DFT results

crystal	symmetry	system	method	result
Ca3FeN3	P63/m	neutral N vacancy, 28-atom cell	r²SCAN+rVV10	density of states within about 0.4 eV of the Fermi energy 0.239 states/eV per atom; degree of spin polarisation around EF 18.74 %; cell spin magnetic moment 0.766 Bohr magnetons; maximum site-projected spin moment 2.548 Bohr magnetons
Y2GeO5	C2/c	Si substituting for O (site 5 of 5), 1 in 20	DD-r²SCANH	calculated E_LUMO − E_HOMO 3.080 eV